| crystal | symmetry | case | method | density of states within about 0.2 eV of the Fermi level [states/eV per atom] |
|---|---|---|---|---|
| Ru3Cu | P-6m2 | (11-20) surface, 5.4 Å film | DFT (PBE) | 1.406 |
| (110) Ir surface | - | d_slab = 8.2 Å | DFT-LDA | 1.258 |
| Mo1 Te2 | P21/m, no. 11 | two-dimensional crystal, layer count 2 | WC | 0.318 |
| CuNiAl | I4mm | - | DFT (PBE) | 0.462 |